ThCl4 (I41/amd)
functional: r²SCAN + spin-orbit coupling
SOC-corrected r2SCAN band gap: 4.07 eV